crystal, system, method, remark, result
GaSb (F-43m) with Se on 1.56% of the Sb sites (2.7×10²⁰ cm⁻³), "periodic array of neutral dopants, at the undoped r2SCAN+rVV10 lattice, no spin-orbit coupling", LAK on r2SCAN geometries, not checked against measurements; the sampled k-points may miss some valleys, "Fermi level referenced to the CBM in the charged, jellium-compensated undoped cell with as many conduction electrons 0.348 eV"
AlAs (space group F-43m) doped with 3.4×10²⁰ cm⁻³ Si occupying 1.56% of the Al sublattice, "neutral dopants in a periodic supercell, undoped r2SCAN lattice parameters, without SOC", LAK on r2SCAN geometries, not checked against measurements, "Fermi energy referenced to the CBM (RBA, dopant-free host, same electron density) 0.198 eV; D(EF) for rigid bands of the pure host at matched electron density 2.8e+21 per eV per cm³"
"bromine-doped c-ZnS (F-43m) (Br on 6.25% of S sites, 1.6×10²¹ Br atoms per cm³)", "neutral dopants in a periodic supercell, undoped r2SCAN lattice parameters, without SOC", LAK on r2SCAN geometries, not checked against measurements, "Fermi energy referenced to the CBM (RBA, dopant-free host, same electron density) 1.079 eV; D(EF) for rigid bands of the pure host at matched electron density 8.2e+21 per eV per cm³"
InP (space group F-43m) doped with 6.1×10²⁰ cm⁻³ Zr occupying 3.12% of the In sublattice, "neutral dopants repeated periodically, r2SCAN-rVV10 lattice constants of the undoped host, site symmetry -42m, SOC neglected", r2SCAN, "not checked against measurements; another form is close in energy, and other methods may prefer it; dopant states pin the Fermi level, so the carrier count is an estimate", "Fermi energy referenced to the CBM (RBA, dopant-free host, same electron density) 0.197 eV; D(EF) for rigid bands of the pure host at matched electron density 1.2e+20 per eV per cm³"
Zn2SnO4 (P4122) with 6.25% In substitution for Zn (1.5×10²¹ cm⁻³), "periodic neutral impurity centers of point group 2, first coordination shell of 6 O, pristine r2SCAN lattice vectors, non-SOC calculation", TASK on r2SCAN geometries, "not checked against measurements; another form is close in energy, and other methods may prefer it", height of the Fermi level above the conduction band bottom 1.296 eV
Zn2SnO4 (P4122) with Cl on 6.25% of the O sites (3.1×10²¹ cm⁻³), "periodic array of neutral dopants, site beside 3 Zn and 1 Sn, at the undoped r2SCAN lattice, no spin-orbit coupling", HSE06 on r2SCAN geometries, not checked against measurements, "Fermi energy referenced to the CBM (RBA, dopant-free host, same electron density) 1.938 eV; D(EF) for rigid bands of the pure host at matched electron density 3.4e+21 per eV per cm³"
cubic SrTiO3 (Pm-3m) with Y on 12.5% of the Sr sites (2.1×10²¹ cm⁻³), "periodic array of neutral dopants, at the undoped r2SCAN lattice, no spin-orbit coupling", HSE06 on r2SCAN geometries, not checked against measurements; forms that distort the whole host were lower, "Fermi energy referenced to the CBM (RBA, dopant-free host, same electron density) 0.242 eV; D(EF) for rigid bands of the pure host at matched electron density 1.5e+22 per eV per cm³"
Zn2SnO4 (P4122) with 6.25% F substitution for O (3.1×10²¹ cm⁻³), "periodic array of neutral dopants, site beside 3 Zn and 1 Sn, at the undoped r2SCAN lattice, site symmetry 1, no SOC", HSE06 on r2SCAN geometries, "not checked against measurements; another form is close in energy, and other methods may prefer it; the Fermi level is uncertain", height of the Fermi level above the conduction band bottom 1.947 eV
MgZnO2 (Pmc2₁) with 6.25% Mo substitution for Zn (1.3×10²¹ cm⁻³), "ordered alloy, periodic array of neutral dopants, at the undoped r2SCAN lattice, site symmetry 1, no spin-orbit coupling", r2SCAN, "not checked against measurements; another form is close in energy, and other methods may prefer it; dopant states pin the Fermi level, so the carrier count is an estimate", height of the Fermi level above the conduction band bottom 0.409 eV
α-Ga2O3 (R-3c) with Cl on 2.08% of the O sites (1.3×10²¹ cm⁻³), "periodic array of neutral dopants, at the undoped r2SCAN lattice, no spin-orbit coupling", TASK on r2SCAN geometries, not checked against measurements, height of the Fermi level above the conduction band bottom 1.203 eV
cubic BN (F-43m) with Se on 6.25% of the N sites (5.3×10²¹ cm⁻³), "periodic array of neutral dopants, at the undoped r2SCAN lattice, no spin-orbit coupling", HSE06 on r2SCAN geometries, not checked against measurements; the Fermi level is uncertain, height of the Fermi level above the conduction band bottom 1.054 eV
AlP (space group F-43m) doped with 3.8×10²⁰ cm⁻³ S occupying 1.56% of the P sublattice, "neutral dopants in a periodic supercell, undoped r2SCAN lattice parameters, without SOC", TASK on r2SCAN geometries, not checked against measurements, height of the Fermi level above the conduction band bottom 0.239 eV
wurtzite CdSe (P63mc) with Cl on 1.39% of the Se sites (2.4×10²⁰ cm⁻³), "periodic array of neutral dopants, at the undoped r2SCAN+rVV10 lattice, no spin-orbit coupling", r2SCAN, not checked against measurements, "Fermi energy referenced to the CBM (RBA, dopant-free host, same electron density) 0.813 eV; D(EF) for rigid bands of the pure host at matched electron density 6.7e+20 per eV per cm³"
"hydrogen-doped TiO2 in the anatase (I41/amd) structure (H on 3.12% of O sites, 1.8×10²¹ H atoms per cm³)", "neutral dopants in a periodic supercell, undoped r2SCAN lattice parameters, without SOC", TASK on r2SCAN geometries, not checked against measurements; the Fermi level is uncertain, height of the Fermi level above the conduction band bottom 0.405 eV
GaP (space group F-43m) doped with 3.9×10²⁰ cm⁻³ Se occupying 1.56% of the P sublattice, "neutral dopants in a periodic supercell, undoped r2SCAN lattice parameters, without SOC", TASK on r2SCAN geometries, not checked against measurements, "Fermi energy referenced to the CBM (RBA, dopant-free host, same electron density) 0.146 eV; D(EF) for rigid bands of the pure host at matched electron density 4.2e+21 per eV per cm³"
β-Ga2O3 (C2/m) with Re on 8.33% of the Ga sites (3.2×10²¹ cm⁻³), "periodic array of neutral dopants, site beside 6 O, at the undoped r2SCAN lattice, no spin-orbit coupling", r2SCAN, "not checked against measurements; dopant states pin the Fermi level, so the carrier count is an estimate", height of the Fermi level above the conduction band bottom 0.649 eV
InAlP2 in the P-4m2 structure with 3.12% substitution of In by Si (3.4×10²⁰ cm⁻³), "chemically ordered alloy, periodic neutral impurities, r2SCAN lattice of the undoped host, spin-orbit coupling neglected", LAK on r2SCAN geometries, not checked against measurements; the sampled k-points may miss some valleys, height of the Fermi level above the conduction band bottom 0.143 eV
"InAlP2 (P-4m2) with S replacing 3.12% of the P atoms, i.e. 6.8×10²⁰ S atoms per cm³", "chemically ordered alloy, periodic neutral impurities, r2SCAN lattice of the undoped host, spin-orbit coupling neglected", TASK on r2SCAN geometries, not checked against measurements; the band is ill-defined at some k-points; the sampled k-points may miss some valleys, height of the Fermi level above the conduction band bottom 0.142 eV
"Hf-substituted GaN (P63mc, Ga-site dopant fraction 2.78%, dopant concentration 1.2×10²¹ cm⁻³)", "neutral dopants in a periodic supercell, undoped r2SCAN lattice parameters, without SOC", TASK on r2SCAN geometries, not checked against measurements, "Fermi level referenced to the CBM in the charged, jellium-compensated undoped cell with as many conduction electrons 1.334 eV"
GaSb (space group F-43m) doped with 2.7×10²⁰ cm⁻³ Si occupying 1.56% of the Ga sublattice, "non-SOC calculation, ordered array of charge-neutral dopants, undoped r2SCAN+rVV10 cell parameters", r2SCAN, not checked against measurements; the sampled k-points may miss some valleys, height of the Fermi level above the conduction band bottom 0.467 eV
CdTe (space group F-43m) doped with 4.5×10²⁰ cm⁻³ Al occupying 3.12% of the Cd sublattice, "non-SOC calculation, ordered array of charge-neutral dopants, undoped r2SCAN+rVV10 cell parameters", LAK on r2SCAN geometries, not checked against measurements; the sampled k-points may miss some valleys, "Fermi level referenced to the CBM in the charged, jellium-compensated undoped cell with as many conduction electrons 0.967 eV"
GaAlAs2 in the P-4m2 structure with 3.12% substitution of Al by Si (3.4×10²⁰ cm⁻³), "chemically ordered alloy, periodic neutral impurities, r2SCAN lattice of the undoped host, spin-orbit coupling neglected", TASK on r2SCAN geometries, not checked against measurements; the sampled k-points may miss some valleys, height of the Fermi level above the conduction band bottom 0.361 eV
InGaZnO4 (R3m) with Ge on 4% of the Ga sites (4.9×10²⁰ cm⁻³), "crystal with Ga and Zn in separate layers, periodic array of neutral dopants, at the undoped r2SCAN lattice, no spin-orbit coupling", r2SCAN, not checked against measurements, height of the Fermi level above the conduction band bottom 0.789 eV
In-site-doped In2O3 (Ia-3) with [Nb]/([Nb] + [In]) = 1.56% (4.8×10²⁰ cm⁻³), "periodic neutral impurity centers of point group 2, first coordination shell of 6 O, pristine r2SCAN lattice vectors, non-SOC calculation", TASK on r2SCAN geometries, not checked against measurements; the Fermi level is uncertain, height of the Fermi level above the conduction band bottom 1.087 eV
iodine-doped 2H-WS2 (P63/mmc) at a doping concentration of 2.3×10²¹ cm⁻³ (6.25% of S sites), "layered bulk, periodic dopants (q = 0), undoped r2SCAN+rVV10 cell, w/o SOC", r2SCAN on r2SCAN+rVV10 geometries, not checked against measurements; the sampled k-points may miss some valleys, "Fermi level referenced to the CBM in the charged, jellium-compensated undoped cell with as many conduction electrons 0.271 eV"
"Hf-substituted α-Ga2O3 (R-3c, 1.56% Hf on the Ga site, 6.5×10²⁰ cm⁻³)", "neutral dopants in a periodic supercell, undoped r2SCAN lattice parameters, without SOC", LAK on r2SCAN geometries, not checked against measurements, "Fermi level referenced to the CBM in the charged, jellium-compensated undoped cell with as many conduction electrons 0.865 eV"
MgZnO2 (Pmc2₁) with 12.5% Nb substitution for Mg (2.6×10²¹ cm⁻³), "chemically ordered alloy, periodic neutral impurities, r2SCAN lattice of the undoped host, spin-orbit coupling neglected", TASK on r2SCAN geometries, not checked against measurements, height of the Fermi level above the conduction band bottom 1.474 eV
ZnO (P63mc) with Bi on 2.78% of the Zn sites (1.2×10²¹ cm⁻³), "periodic array of neutral dopants, at the undoped r2SCAN lattice, no spin-orbit coupling", HSE06 on r2SCAN geometries, not checked against measurements, "Fermi level referenced to the CBM in the charged, jellium-compensated undoped cell with as many conduction electrons 1.214 eV"
wurtzite CdSe (P63mc) with In on 2.78% of the Cd sites (4.9×10²⁰ cm⁻³), "periodic array of neutral dopants, at the undoped r2SCAN+rVV10 lattice, no spin-orbit coupling", HSE06 on r2SCAN geometries, not checked against measurements, "Fermi level referenced to the CBM in the charged, jellium-compensated undoped cell with as many conduction electrons 1.124 eV"
InSb (space group F-43m) doped with 2.3×10²⁰ cm⁻³ Te occupying 1.56% of the Sb sublattice, "non-SOC calculation, ordered array of charge-neutral dopants, undoped r2SCAN+rVV10 cell parameters", LAK on r2SCAN geometries, not checked against measurements; the sampled k-points may miss some valleys, "Fermi level referenced to the CBM in the charged, jellium-compensated undoped cell with as many conduction electrons 0.762 eV"
In-site-doped In2O3 (Ia-3) with [Nb]/([Nb] + [In]) = 3.12% (9.5×10²⁰ cm⁻³), "periodic neutral impurity centers of point group 2, first coordination shell of 6 O, pristine r2SCAN lattice vectors, non-SOC calculation", HSE06 on r2SCAN geometries, "not checked against measurements; another form is close in energy, and other methods may prefer it", "Fermi level referenced to the CBM in the charged, jellium-compensated undoped cell with as many conduction electrons 1.783 eV"
I_S-doped cubic ZnS (F-43m) at 3.12% S-site occupancy (8.0×10^20 cm^-3), "neutral dopants in a periodic supercell, undoped r2SCAN lattice parameters, without SOC", r2SCAN, not checked against measurements; the sampled k-points may miss some valleys, height of the Fermi level above the conduction band bottom 0.983 eV